Simulation summary

When Sr2BiCoTi2O9 (P-3m1) is calculated with r2SCAN+rVV10, the net magnetic moment is 0.00 μB per atom. We ran r2SCAN, of the electrons alone, at long wavelengths on La8Ge10Si8O13 (P-3m1) and found that its refractive index is 2.886 and its birefringence is 0.502. We ran Boltzmann equation in r2SCAN+U on Cs3NiO3 (P-1) (temperature: 300) and found that its mean width of the phonons, as a share of their frequency, at 300 K by the Boltzmann equation in r2SCAN+U is 7.61 % and its share of the lattice thermal conductivity that is tunnelling between modes at 300 K by the Boltzmann equation in r2SCAN+U is 37.18 %. We ran HSE06 on VTeOF7 (Cm) and found that its computed least direct gap is 4.69 eV and its computed band gap with spin-orbit coupling is 4.47 eV. We ran r²SCAN on Ti2W3Re2Os(01-12) (R-3m) and found that its work function is 4.05 eV. When Sc4TaN5 (C2/m) (double counting: following, bands: r2scan, kelvin: 600, wavelength: 633) is calculated with r2SCAN+DMFT at 600 K with no U on the anions, paramagnetic, from the conductivity under 0.5 eV, the plasma energy of the conductivity under 0.5 eV by DMFT is 5.22 eV. We ran HSE06 on H12B3P2N (Amm2) and found that its computed band gap is 6.13 eV. When (Te2S2)(SO3F)2 (P-1) is calculated with derived from the Bethe-Salpeter equation (on r2SCAN's bands) and from G0W0 with the Bethe-Salpeter equation (from r2SCAN), the ratio of the singlet-triplet splitting to the singlet's energy is 67 %. We ran r2SCAN with the coupling to phonons on barium disilicide (BaSi2) (I4_1/amd) (spin-orbit: if heavy) and found that its Sommerfeld coefficient γ in r2SCAN, with any correction for spin-orbit coupling is 3.31 mJ/(mol K²). When elpasolite Cs2NaBiF6 is calculated with HSE06, the computed least direct gap is 6.68 eV. When Ti3Sb (Pm-3n) is calculated with r²SCAN, the density is 6.17 g/cm³, the energy above competing phases is -31 meV/atom, the cohesive energy is 4.59 eV/atom and the states at Fermi level is 0.64 per eV per atom. We ran r²SCAN on SrLaO2(O2) (Cm) and found that its computed band gap is 0.29 eV. When NdCrB4 (Cmmm) is calculated with r²SCAN (remark: metallic, and in good metals electrons carry most of the heat), the Debye mean of the sound speeds is 5.97 km/s, the highest sound speed in any direction is 8.67 km/s, the lowest sound speed in any direction is 4.90 km/s, the acoustic impedance of a polycrystal is 52.6 MRayl and the least lattice thermal conductivity at 300 K by Cahill's model is 1.58 W/(m K). We ran Boltzmann equation in PET-MAD, on a structure that the potential relaxed and DFT didn't, with Li's mass set to 1 on LiTaO2 (P63/mmc) (temperature: 300, mass of: Li, mass: 1.0) and found that its share of the lattice thermal conductivity that is tunnelling between modes at 300 K by the Boltzmann equation in a learned potential, with one element's mass changed is 0.17 %, its share of the heat-carrying phonons' scattering that is by four-phonon collisions at 300 K by the Boltzmann equation in a learned potential, with one element's mass changed is 6.0 %, its free path beyond which half of the heat is carried at 300 K by the Boltzmann equation in a learned potential, with one element's mass changed is 95.9 nm, its lattice thermal conductivity along a at 300 K by the Boltzmann equation in a learned potential, with one element's mass changed is 89.16 W/(m K), its lattice thermal conductivity along b at 300 K by the Boltzmann equation in a learned potential, with one element's mass changed is 89.16 W/(m K) and its lattice thermal conductivity along c at 300 K by the Boltzmann equation in a learned potential, with one element's mass changed is 12.43 W/(m K). We ran HSE06 on ScIrTe (F-43m) and found that its formation energy is -1.12 eV per atom. We ran r²SCAN on Mn2NSe (Cmcm) and found that its volume is 16.6 Å³ per atom. When Sc3CoGa11(113) (P4/mmm) (spin-paired calculation) is calculated with r²SCAN, the surface energy is 1.12 J/m². When CoFe3(PO4)4 (Pm) is calculated with Boltzmann equation in r2SCAN+U (remark: without scattering by spins), the ratio of the best direction's lattice thermal conductivity to the worst's at 300 K by the Boltzmann equation in r2SCAN+U is 1.02, the lattice thermal conductivity in its worst direction at 300 K by the Boltzmann equation in r2SCAN+U is 6.77 W/(m K) and the mean lattice thermal conductivity at 300 K by the Boltzmann equation in r2SCAN+U is 6.84 W/(m K). We ran r2SCAN+U on SrMn(CO3)2 (R-3c) and found that its net magnetic moment is 0.00 μB per atom. When Ca3MgTa2N6 (C2/m) is calculated with HSEsol, the formation energy is -1.37 eV per atom. We ran HSE06 on anatase-type tantalum oxynitride (wavelength: 193) and found that its refractive index at 193 nm on HSE06's bands is 2.12 and its birefringence at 193 nm on HSE06's bands is 0.114. We ran r2SCAN with independent particles and HSE06's gap, where absorption reaches 1 per μm on LiAgMgGeTe4 (I-4) (gap: HSE06, wavelength: 248, thickness: 500) (remark: by direct transitions alone, 0.21 eV above the indirect gap) and found that its photon energy at which absorption reaches 1 per μm is 1.78 eV. When AgAlGe2P4 (I-4) is calculated with HSE06+D3, the computed band gap is 1.62 eV. We ran r²SCAN on TiTaCNBr2 (Pmm2) and found that its computed band gap is 0.00 eV. We ran r2SCAN+rVV10 on K2TlBi (Fm-3m) and found that its net magnetic moment is 0.00 μB per atom. When kolymite (Cu7Hg6) is calculated with r²SCAN, the bulk modulus is 81 GPa. When MgPdO3 (R-3) is calculated with r2SCAN+rVV10, the bulk modulus is 176 GPa. We ran HSE06 on aluminium vanadate (AlVO4) (P-1) and found that its computed band gap is 4.74 eV. When TcRuB4 (Pmmn) (spin-orbit: if heavy) is calculated with phonons alone in r2SCAN, at 300 K, the phonon-limited resistivity at 300 K in r2SCAN, with any correction for spin-orbit coupling is 10.86 μΩ cm and the mean free path of electrons at 300 K in r2SCAN, with any correction for spin-orbit coupling is 14.4 nm. We ran r²SCAN on In3GaSeS3 (Pm) and found that its electronic permittivity by r2SCAN is 8.67. We ran r²SCAN on HfTa2Sb(211) (P4_2/mmc) and found that its work function is 3.68 eV. When DyNi3Al9 (R32) is calculated with r²SCAN, the formation energy is -0.56 eV per atom.